Computed values

We ran PBEsol on r²SCAN geometries on Ta at an Ti site in a-TiB2 (arithmetic mean over sites) (remark: not checked against measurements; a learned potential made the glass; sites were chosen for an easy hop of the host's atom) and found that its Eb(solute–V_Ti), neighbouring pair, positive for attraction is 0.06 eV, its migration barrier into a neighboring Ti vacancy is 2.32 eV and its Q − Q_self for the vacancy hop, with Ti as the self-diffusing atom (barrier difference less binding) is 0.52 eV.
When the Re_Sc defect in cubic Sc2O3 (lattice site of multiplicity 8 and Wyckoff letter a, bonded to 6 O, bond lengths averaging 2.12 Å) is calculated with r2SCAN, the closest rhenium–oxygen distance, charge state +4 is 1.88 Å, the off-center displacement of Re (charge state +4) is 0.00 Å, the closest rhenium–oxygen distance, charge state +3 is 1.93 Å, the off-center displacement of Re (charge state +3) is 0.00 Å, the closest rhenium–oxygen distance, charge state +2 is 1.96 Å and the off-center displacement of Re (charge state +2) is 0.00 Å.
When a Ga atom (bonded to 4 O; to 5 O without the defect; 2.77 Å from the defect) at interstitial H (charge -1; as a hydroxyl; nearest metals In at 2.6 Å, Ga at 2.6 Å, In at 2.7 Å, Ga at 2.8 Å and In at 2.8 Å) in amorphous In-Ga-Zn oxide (In:Ga:Zn = 2:3:1) is calculated with LAK on r²SCAN geometries (remark: such values missed their lab check; a learned potential made the glass; metals trap two of the electrons, and in HSE06 such forms are almost never as stable as charge +1; includes a lasting rearrangement of the glass), the C_Q(⁷¹Ga) is 26.0 MHz.
We ran r²SCAN+rVV10 on SiH(NMe2)3 adsorbed on fluorinated β-Ga2O3(010), with 2.9 terminal F and 8.7 bridging F per nm² (molecular adsorption, coverage 0.73 nm⁻²) (remark: the surface is metastable, as it has a lower form) and found that its adsorbate net charge from Bader analysis is 0.51 e and its adsorption-induced vacuum level shift is -1.33 eV.
We ran HSE06 on r²SCAN geometries on Si on P's site at the Ga core of the perfect 60° dislocation in GaP (F-43m) (Burgers vector 1/2⟨110⟩, line along ⟨110⟩, glide plane (111), core structure: glide set, with a 5/7 ring and a single period, one defect per 15.4 Å of line) (remark: the same calculation in r2SCAN missed its lab check in Si; includes the potential of a charged line, which depends on the cell) and found that its binding energy to the dislocation (positive = attractive) at a Fermi level 0.28 eV above the VBM is 0.84 eV and its binding energy to the dislocation (positive = attractive) at a Fermi level 1.51 eV above the VBM is 0.78 eV.
When a polar orthorhombic HfO2(001) thin film (space group Pca2_1) with cobalt-terminated CoSi2(001) top and bottom electrodes shorted together (8 cation planes thick, fluorite-type CoSi2 strained to fit the film, abrupt single-domain model, polarization counted from cubic fluorite, polarized from bottom to top, with one O moved from the film's outermost layer into the electrode at the bottom interface, one per 52 Å², neutral cell, planes counted from the interface that the polarization points away from) is calculated with r²SCAN+rVV10 (remark: not checked against measurements; the electrode is strained by up to 5.6%), the change in band position relative to the Fermi level in cation plane 1 on introducing the defect is -0.12 eV, the change in band position relative to the Fermi level in cation plane 2 on introducing the defect is -0.28 eV, the change in band position relative to the Fermi level in cation plane 3 on introducing the defect is -0.28 eV, the change in band position relative to the Fermi level in cation plane 4 on introducing the defect is -0.19 eV, the change in band position relative to the Fermi level in cation plane 5 on introducing the defect is -0.13 eV and the change in band position relative to the Fermi level in cation plane 6 on introducing the defect is -0.07 eV.
When O diffusion along the coincidence interface of Mo(110) with TiN(001) (matched at 12:10 surface cells, rotated by 26.2°, TiN strained by -1.9% and -4.1%) is calculated with PBEsol (remark: the same calculation in r2SCAN missed its lab check; an idealized interface), the Q along [-111] (formation + migration) is 1.38 eV and the Q along [1-12] (formation + migration) is 1.38 eV.
We ran r²SCAN+rVV10 on a RuAl(001)/PbTiO3(001)/RuAl(001) capacitor (P4mm film, Ru-terminated electrodes) under short-circuit boundary conditions (16 cation planes thick, ending in TiO2 below and PbO above, CsCl-type RuAl strained to fit the film, abrupt single-domain model, polarized away from the top interface, planes counted from the interface that the polarization points away from) (remark: not checked against measurements; the electrode is strained by up to 8.0%) and found that its layer-averaged cation Bader charge (cation layer 7) is 1.43 e, its layer-averaged cation Bader charge (cation layer 8) is 2.29 e, its layer-averaged cation Bader charge (cation layer 9) is 1.43 e, its layer-averaged cation Bader charge (cation layer 10) is 2.29 e, its layer-averaged cation Bader charge (cation layer 11) is 1.43 e and its layer-averaged cation Bader charge (cation layer 12) is 2.29 e.